Relaxed structures from a DFT study of Al on Cd's site at the perfect screw dislocation in CdTe (F-43m)

They can include metastable forms and reference structures, such as a clean host or a free molecule. Learned potentials proposed many of the starting structures, and made any amorphous part.

The defect in the dipole's cell (AlCd287Te288, charge +1), relaxed in r2SCAN:
576
Lattice="24.4714 -22.6404 2.3182 23.7863 22.6404 -2.3204 0 0 18.5481" pbc="T T T"
Cd 33.034 11.84 -0.91
Cd 30.356 8.045 -0.786
Cd 16.934 11.74 -0.838
Te 16.929 14.578 -0.776
Te 27.677 7.11 -0.659
Cd 22.295 7.984 -0.655
Te 22.304 10.821 -0.662
Te 30.359 10.882 -0.724
Cd 24.973 11.787 -0.628
Te 24.965 14.622 -0.48
Cd 19.6 15.517 -0.535
Cd 27.637 15.585 -0.528
Te 19.536 18.344 -0.224
Te 27.577 18.415 -0.243
Cd 22.198 19.322 -0.164
Te 2.274 -0.475 0.225
Cd 30.571 -3.256 0.334
Cd 45.149 0.423 0.323
Cd 4.933 0.506 0.278
Cd 14.461 -3.305 0.486
Te 42.481 -0.56 0.453
Te 10.301 -0.441 0.506
Te 4.896 3.333 0.547
Te 36.028 -4.07 0.632
Cd 7.561 4.289 0.75
Cd 39.767 4.197 0.775
Te 7.563 7.126 0.806
Cd 36.028 -6.927 0.924
Cd 37.128 0.465 0.895
Te 37.058 3.271 1.009
Te 39.727 7.031 0.97
Cd 10.247 8.03 1.082
Cd 12.908 11.834 1.137
Cd 34.381 8.03 1.232
Te 12.942 3.251 1.292
Te 15.602 7.033 1.343
Cd 11.92 -6.967 1.401
Cd 12.922 0.414 1.4
Te 34.371 10.864 1.385
Cd 15.624 4.19 1.534
Cd 31.681 4.27 1.548
Te 31.705 7.097 1.53
Cd 18.28 7.964 1.548
Te 18.281 10.803 1.491
Te 9.249 -7.961 1.604
Cd 29.001 11.82 1.605
Te 11.938 -4.132 1.723
Te 20.987 3.257 1.735
Te 23.649 7.064 1.671
Cd 26.315 8.032 1.659
Te 26.326 10.866 1.686
Cd 20.954 11.749 1.655
Cd 38.594 -3.329 1.823
Te 29.018 3.358 1.765
Cd 23.649 4.231 1.795
Te 20.946 14.584 1.78
Te 28.995 14.655 1.773
Cd 23.614 15.551 1.85
Te 18.361 -0.559 1.863
Cd 6.454 -3.241 1.973
Te 34.337 -0.369 1.984
Cd 21.02 0.425 1.989
Cd 29.09 0.545 1.986
Te 26.452 -0.462 2.103
Te 23.55 18.379 2.135
Cd 26.215 19.353 2.1
Te 23.907 -4.253 2.503
Cd 18.531 -3.344 2.529
Cd 26.565 -3.28 2.535
Te 46.508 -0.51 2.616
Te 6.281 -0.45 2.58
Cd 0.917 0.465 2.565
Te 31.945 -4.201 2.693
Cd 24.001 -18.416 2.83
Cd 23.957 -7.084 2.788
Te 15.878 -4.297 2.812
Cd 41.084 0.363 2.814
Cd 8.928 0.531 2.829
Te 21.33 -19.385 2.895
Te 21.292 -8.052 2.858
Te 29.328 -7.976 2.865
Cd 34.571 -3.169 2.853
Te 23.992 -15.58 2.961
Cd 26.662 -14.615 2.973
Te 26.665 -11.775 2.95
Cd 21.297 -10.888 2.981
Cd 29.335 -10.819 3.035
Cd 32.004 -7.05 3.015
Cd 18.625 -14.673 3.086
Te 18.623 -11.838 3.146
Cd 15.924 -7.117 3.106
Te 38.421 -0.663 3.084
Te 41.083 3.21 3.066
Te 8.917 3.355 3.079
Te 34.71 -11.763 3.254
Te 37.376 -7.955 3.276
Cd 38.376 7.984 3.313
Cd 35.729 4.182 3.388
Te 11.588 7.062 3.424
Cd 13.257 -10.816 3.499
Te 35.694 7.019 3.527
Te 14.251 10.849 3.479
Cd 11.591 4.217 3.576
Cd 14.263 8.004 3.637
Te 13.255 -7.979 3.676
Cd 33.033 11.838 3.727
Te 14.314 -0.655 3.849
Cd 30.341 8.056 3.848
Cd 16.933 11.742 3.798
Cd 40.051 -7.121 3.852
Cd 7.885 -7.032 3.949
Te 16.956 3.214 3.88
Te 33.026 3.209 3.895
Te 19.624 7.021 3.881
Te 30.355 10.888 3.91
Te 16.929 14.581 3.859
Cd 19.624 4.182 4.035
Te 27.668 7.111 3.98
Cd 22.293 7.985 3.985
Te 22.302 10.822 3.976
Cd 24.971 11.788 4.011
Te 39.997 -4.292 4.146
Cd 16.958 0.365 4.133
Al 33.049 0.556 4.116
Te 25.002 3.302 4.129
Cd 27.654 4.285 4.081
Cd 19.601 15.519 4.101
Cd 27.635 15.585 4.11
Cd 10.464 -3.182 4.173
Te 24.964 14.622 4.158
Te 7.819 -4.193 4.254
Te 22.398 -0.507 4.337
Te 30.555 -0.361 4.333
Cd 42.661 -3.342 4.425
Cd 25.051 0.476 4.381
Te 19.538 18.346 4.41
Te 27.575 18.415 4.393
Cd 22.2 19.322 4.471
Cd 22.541 -3.318 4.8
Te 19.886 -4.296 4.862
Te 27.959 -4.175 4.881
Te 2.273 -0.475 4.862
Cd 4.932 0.505 4.915
Cd 30.628 -3.215 4.966
Cd 45.132 0.422 4.961
Te 25.351 -19.345 5.137
Te 25.322 -7.999 5.116
Cd 14.46 -3.306 5.123
Te 42.46 -0.56 5.095
Te 10.301 -0.442 5.143
Cd 19.973 -18.457 5.23
Cd 28.018 -18.374 5.187
Cd 19.938 -7.122 5.172
Cd 27.988 -7.022 5.163
Te 4.894 3.332 5.183
Te 28.015 -15.538 5.293
Cd 22.642 -14.652 5.284
Te 22.65 -11.813 5.296
Cd 25.32 -10.84 5.262
Te 36.067 -4.108 5.268
Te 19.968 -15.619 5.388
Cd 30.687 -14.581 5.431
Te 30.694 -11.739 5.366
Te 17.272 -8.071 5.416
Te 33.379 -7.952 5.36
Cd 39.771 4.203 5.412
Cd 7.56 4.286 5.386
Te 7.562 7.123 5.442
Cd 17.268 -10.906 5.474
Cd 37.027 0.429 5.489
Cd 33.375 -10.803 5.551
Cd 36.053 -6.968 5.56
Te 39.731 7.036 5.606
Te 37.083 3.256 5.668
Cd 10.246 8.024 5.719
Te 14.586 -11.816 5.788
Cd 12.914 11.815 5.774
Te 12.942 3.25 5.929
Cd 34.377 8.023 5.875
Cd 11.919 -6.968 6.037
Cd 12.922 0.413 6.037
Te 15.601 7.031 5.98
Te 34.368 10.859 6.019
Te 31.702 7.078 6.135
Te 18.28 10.803 6.126
Te 9.248 -7.963 6.24
Te 34.332 -0.402 6.218
Cd 15.624 4.189 6.171
Cd 31.673 4.251 6.244
Cd 18.279 7.964 6.186
Cd 28.999 11.821 6.243
Te 23.648 7.063 6.311
Cd 26.313 8.032 6.304
Te 26.325 10.865 6.325
Cd 20.953 11.75 6.293
Te 11.937 -4.133 6.36
Te 20.986 3.257 6.373
Te 29.007 3.336 6.401
Cd 23.648 4.23 6.44
Te 20.945 14.586 6.416
Te 28.994 14.656 6.41
Cd 38.62 -3.294 6.48
Te 18.361 -0.559 6.499
Cd 23.613 15.552 6.487
Cd 6.453 -3.241 6.61
Cd 21.021 0.424 6.627
Te 26.438 -0.47 6.705
Cd 29.082 0.525 6.678
Cd 26.215 19.353 6.737
Te 23.55 18.38 6.772
Te 23.902 -4.256 7.135
Cd 18.53 -3.344 7.164
Cd 26.559 -3.283 7.174
Te 6.28 -0.451 7.216
Te 46.505 -0.51 7.248
Cd 0.914 0.465 7.2
Cd 23.955 -7.087 7.422
Te 15.877 -4.298 7.447
Te 31.921 -4.186 7.356
Te 21.324 -19.386 7.531
Cd 23.997 -18.418 7.465
Te 21.291 -8.052 7.493
Te 29.328 -7.975 7.501
Cd 34.599 -3.401 7.514
Cd 41.038 0.366 7.452
Cd 8.927 0.53 7.466
Te 23.99 -15.582 7.597
Cd 26.661 -14.616 7.608
Te 26.664 -11.776 7.586
Cd 21.297 -10.888 7.615
Cd 18.627 -14.671 7.719
Cd 29.336 -10.82 7.668
Cd 15.922 -7.119 7.741
Cd 32.003 -7.049 7.65
Te 38.368 -0.641 7.711
Te 41.08 3.211 7.705
Te 8.916 3.354 7.716
Te 18.623 -11.836 7.781
Te 34.711 -11.771 7.89
Te 37.383 -7.978 7.92
Cd 35.736 4.232 8.021
Cd 38.4 8.01 7.953
Cd 13.255 -10.821 8.134
Te 11.587 7.059 8.062
Te 14.251 10.843 8.123
Cd 11.59 4.215 8.213
Te 35.722 7.065 8.169
Te 13.254 -7.982 8.311
Cd 14.264 7.999 8.277
Cd 16.933 11.738 8.435
Cd 33.033 11.837 8.361
Cd 40.051 -7.12 8.489
Te 14.315 -0.655 8.486
Te 16.956 3.214 8.518
Te 33.069 3.333 8.519
Te 19.624 7.021 8.519
Cd 30.355 8.039 8.47
Te 30.358 10.877 8.54
Te 16.931 14.577 8.493
Cd 7.884 -7.032 8.585
Te 27.677 7.101 8.613
Cd 22.293 7.984 8.625
Te 22.301 10.822 8.614
Cd 24.971 11.788 8.65
Cd 33.05 0.51 8.681
Cd 19.624 4.181 8.674
Cd 27.663 4.272 8.731
Cd 19.601 15.521 8.738
Cd 27.635 15.586 8.747
Te 40.011 -4.29 8.788
Cd 10.463 -3.182 8.81
Cd 16.959 0.365 8.771
Te 25.008 3.295 8.766
Te 24.963 14.622 8.795
Te 7.819 -4.193 8.89
Te 22.405 -0.506 8.969
Te 30.414 -0.461 8.994
Cd 25.068 0.466 9.011
Te 27.575 18.416 9.031
Cd 42.673 -3.341 9.064
Te 19.541 18.347 9.051
Cd 22.203 19.323 9.11
Cd 22.542 -3.316 9.435
Te 19.887 -4.293 9.497
Te 27.908 -4.227 9.52
Te 2.272 -0.475 9.496
Cd 45.129 0.422 9.592
Cd 4.931 0.505 9.552
Cd 30.559 -3.248 9.653
Te 42.457 -0.556 9.714
Te 25.349 -19.346 9.772
Cd 28.016 -18.376 9.822
Te 25.301 -8.021 9.753
Cd 19.942 -7.118 9.808
Cd 27.968 -7.062 9.807
Cd 14.461 -3.306 9.759
Te 10.302 -0.442 9.781
Te 4.893 3.332 9.82
Cd 19.97 -18.462 9.869
Te 28.011 -15.54 9.929
Cd 22.637 -14.661 9.921
Te 22.641 -11.822 9.932
Cd 25.311 -10.859 9.899
Te 36.085 -4.168 9.919
Te 19.964 -15.623 10.024
Te 30.688 -11.745 10.001
Te 33.369 -7.966 9.994
Cd 7.558 4.285 10.023
Cd 30.683 -14.586 10.066
Cd 17.279 -10.894 10.111
Te 17.275 -8.062 10.052
Cd 39.763 4.197 10.053
Te 7.559 7.121 10.079
Cd 33.369 -10.815 10.185
Cd 36.048 -7.018 10.212
Cd 37.037 0.42 10.2
Te 39.734 7.033 10.245
Te 37.079 3.252 10.301
Te 14.596 -11.794 10.426
Cd 10.244 8.021 10.356
Cd 12.912 11.807 10.419
Cd 34.378 8.036 10.513
Te 12.942 3.249 10.567
Te 15.6 7.032 10.622
Cd 11.919 -6.969 10.672
Cd 12.924 0.412 10.675
Te 34.371 10.873 10.657
Cd 15.624 4.189 10.81
Cd 31.697 4.279 10.848
Te 31.7 7.109 10.783
Cd 18.279 7.962 10.824
Te 18.28 10.801 10.765
Te 9.248 -7.964 10.875
Te 23.654 7.059 10.945
Cd 26.322 8.028 10.935
Cd 20.953 11.75 10.931
Cd 29.003 11.816 10.873
Te 11.937 -4.134 10.995
Te 34.41 -0.462 11.025
Te 20.989 3.256 11.01
Te 29.032 3.331 11.038
Te 26.328 10.862 10.959
Te 28.995 14.653 11.044
Cd 38.634 -3.296 11.121
Te 18.364 -0.557 11.135
Cd 23.653 4.224 11.077
Te 20.944 14.585 11.054
Cd 23.612 15.553 11.125
Cd 6.453 -3.24 11.247
Cd 21.026 0.423 11.26
Cd 29.063 0.509 11.304
Te 26.413 -0.474 11.359
Te 23.55 18.38 11.411
Cd 26.216 19.353 11.376
Te 23.889 -4.262 11.774
Cd 18.532 -3.343 11.8
Cd 26.545 -3.287 11.813
Cd 0.914 0.464 11.835
Te 46.505 -0.508 11.88
Te 6.28 -0.45 11.853
Te 31.945 -4.201 11.984
Cd 23.998 -18.419 12.103
Te 21.285 -8.056 12.131
Te 29.329 -7.985 12.141
Cd 23.95 -7.091 12.061
Te 15.878 -4.294 12.084
Cd 34.583 -3.189 12.071
Cd 41.084 0.369 12.092
Cd 8.927 0.531 12.103
Te 21.326 -19.386 12.168
Te 23.989 -15.584 12.233
Cd 26.66 -14.62 12.246
Te 26.663 -11.781 12.224
Cd 21.296 -10.891 12.253
Cd 29.335 -10.826 12.308
Cd 32.005 -7.048 12.289
Te 41.089 3.214 12.343
Cd 18.629 -14.673 12.358
Te 18.623 -11.838 12.418
Cd 15.924 -7.115 12.379
Te 38.432 -0.652 12.379
Te 8.915 3.355 12.353
Te 34.708 -11.774 12.527
Te 37.385 -7.988 12.572
Cd 35.727 4.231 12.646
Cd 38.399 8.011 12.586
Te 11.586 7.061 12.7
Cd 13.258 -10.812 12.773
Te 35.722 7.066 12.803
Te 14.248 10.847 12.77
Te 13.256 -7.974 12.949
Cd 11.59 4.216 12.85
Cd 14.261 8.003 12.917
Cd 33.034 11.845 12.999
Cd 40.057 -7.13 13.125
Te 14.318 -0.653 13.124
Te 33.061 3.342 13.15
Cd 30.349 8.058 13.113
Cd 16.934 11.734 13.074
Te 16.931 14.572 13.135
Cd 7.884 -7.031 13.22
Te 16.959 3.214 13.156
Te 19.627 7.02 13.156
Te 22.304 10.82 13.249
Te 30.357 10.892 13.181
Cd 19.627 4.18 13.311
Te 27.678 7.101 13.25
Cd 22.298 7.982 13.259
Cd 24.974 11.787 13.284
Te 40.014 -4.305 13.43
Cd 10.465 -3.182 13.446
Cd 16.964 0.365 13.409
Cd 33.066 0.519 13.377
Te 25.015 3.297 13.404
Cd 27.675 4.27 13.353
Te 24.965 14.622 13.431
Cd 19.599 15.517 13.378
Cd 27.638 15.582 13.383
Te 7.819 -4.193 13.527
Te 22.394 -0.508 13.612
Te 30.422 -0.458 13.631
Cd 42.67 -3.345 13.706
Cd 25.052 0.468 13.659
Te 19.541 18.343 13.691
Te 27.577 18.413 13.668
Cd 22.202 19.322 13.749
Te 19.882 -4.294 14.136
Cd 22.537 -3.318 14.075
Te 2.273 -0.474 14.133
Te 27.911 -4.227 14.152
Cd 45.146 0.424 14.233
Cd 4.932 0.505 14.189
Cd 30.568 -3.248 14.259
Te 25.349 -19.346 14.411
Te 25.301 -8.022 14.39
Cd 19.94 -7.119 14.446
Cd 27.967 -7.06 14.439
Cd 14.464 -3.303 14.397
Te 42.479 -0.559 14.362
Te 10.301 -0.441 14.417
Cd 19.976 -18.457 14.507
Cd 28.017 -18.377 14.46
Cd 25.312 -10.859 14.536
Te 36.061 -4.131 14.513
Te 4.895 3.333 14.458
Te 28.012 -15.541 14.567
Cd 22.641 -14.659 14.559
Te 22.642 -11.821 14.57
Te 30.691 -11.746 14.64
Te 33.373 -7.965 14.631
Te 19.968 -15.62 14.662
Cd 30.684 -14.586 14.704
Cd 17.279 -10.895 14.747
Te 17.273 -8.062 14.689
Cd 39.765 4.197 14.686
Cd 7.56 4.288 14.661
Te 7.561 7.124 14.718
Cd 33.371 -10.811 14.822
Cd 36.04 -6.974 14.837
Cd 37.05 0.419 14.832
Te 37.079 3.251 14.927
Te 39.735 7.033 14.879
Cd 10.246 8.027 14.994
Te 14.597 -11.793 15.063
Cd 34.378 8.041 15.141
Cd 12.905 11.836 15.056
Te 12.942 3.251 15.204
Cd 11.921 -6.964 15.311
Cd 12.923 0.414 15.311
Te 15.602 7.032 15.258
Te 34.371 10.877 15.294
Cd 15.624 4.189 15.446
Te 31.699 7.119 15.422
Te 18.282 10.801 15.403
Te 9.249 -7.957 15.513
Cd 31.69 4.29 15.467
Cd 18.281 7.962 15.46
Cd 29.005 11.816 15.518
Te 11.939 -4.13 15.633
Te 20.992 3.257 15.648
Te 23.655 7.06 15.583
Cd 26.322 8.031 15.569
Te 26.329 10.865 15.596
Cd 20.955 11.748 15.566
Cd 38.588 -3.325 15.744
Te 34.424 -0.432 15.746
Te 29.031 3.333 15.674
Cd 23.656 4.225 15.711
Te 20.946 14.584 15.692
Te 28.996 14.653 15.685
Te 18.367 -0.557 15.777
Cd 23.614 15.552 15.761
Cd 6.453 -3.241 15.884
Cd 21.028 0.424 15.907
Cd 29.066 0.508 15.924
Te 26.416 -0.473 16
Te 23.551 18.379 16.049
Cd 26.216 19.353 16.012
Te 23.892 -4.261 16.411
Cd 18.534 -3.342 16.442
Cd 26.549 -3.286 16.442
Te 46.514 -0.509 16.523
Te 6.28 -0.45 16.49
Cd 0.922 0.466 16.474
Te 31.943 -4.201 16.608
Cd 24.001 -18.417 16.741
Cd 23.95 -7.09 16.697
Te 15.88 -4.294 16.723
Cd 34.579 -3.18 16.687
Cd 41.094 0.37 16.728
Cd 8.927 0.531 16.739
Te 21.329 -19.385 16.807
Te 21.286 -8.055 16.768
Te 29.329 -7.984 16.775
Te 23.991 -15.582 16.873
Cd 26.662 -14.618 16.884
Te 26.664 -11.779 16.861
Cd 21.297 -10.89 16.89
Cd 29.336 -10.824 16.944
Cd 32.003 -7.045 16.92
Cd 18.63 -14.672 16.994
Cd 15.926 -7.114 17.017
Te 38.439 -0.656 17.015
Te 41.086 3.214 16.979
Te 8.916 3.356 16.99
Te 18.624 -11.837 17.055
Te 34.709 -11.767 17.165
Te 37.37 -7.955 17.209
Cd 38.403 8.013 17.219
Cd 35.727 4.244 17.256
Te 11.587 7.064 17.337
Cd 13.259 -10.81 17.41
Te 35.722 7.073 17.434
Te 14.249 10.852 17.397
Cd 11.59 4.219 17.487
Te 13.257 -7.973 17.587
Cd 14.262 8.007 17.551
Cd 40.052 -7.129 17.762
Te 14.314 -0.654 17.76
Te 16.957 3.214 17.792
Te 33.059 3.363 17.785
Te 19.626 7.021 17.792
Cd 7.885 -7.031 17.86
Cd 19.625 4.182 17.945
Cd 16.958 0.365 18.045
Te 25.015 3.298 18.043
Cd 27.668 4.282 17.975
Te 40.001 -4.302 18.053
Cd 10.465 -3.181 18.084
Cd 33.052 0.553 18.057
Te 7.82 -4.192 18.165
Cd 42.661 -3.345 18.339
Te 22.41 -0.504 18.256
Te 30.425 -0.461 18.261
Cd 25.072 0.469 18.307
Cd 22.546 -3.315 18.714
Te 19.89 -4.292 18.775
Te 27.913 -4.225 18.787
Te 25.353 -19.344 19.049
Te 25.302 -8.019 19.027
Cd 19.976 -18.457 19.144
Cd 28.02 -18.373 19.098
Cd 19.944 -7.117 19.084
Cd 27.969 -7.059 19.072
Te 28.015 -15.537 19.205
Cd 22.64 -14.658 19.197
Te 22.642 -11.82 19.208
Cd 25.312 -10.857 19.173
Te 19.966 -15.619 19.301
Cd 30.687 -14.579 19.342
Te 30.693 -11.738 19.279
Te 17.277 -8.061 19.328
Te 33.373 -7.952 19.268
Cd 17.281 -10.894 19.385
Cd 33.374 -10.802 19.46
Te 14.598 -11.792 19.7
